{"compound": "Pca2_1 Hf0.5Zr0.5O2(111) ferroelectric capacitor with Rh(111) electrodes under short-circuit boundary conditions", "system": "6 cation planes thick, ordered alloy, fcc Rh strained to fit the film, abrupt single-domain model, polarization counted from cubic fluorite, with 1/2 N added for each outermost cation at its top interface, polarized toward the top interface", "method": "PBEsol on r2SCAN+rVV10 geometries", "remark": "not checked against measurements; includes any change in the interface's reconstruction", "ΔE(stoichiometric → N-rich interface), with N taken from N2 at 0 K, uncorrected [eV per N added]": -0.33}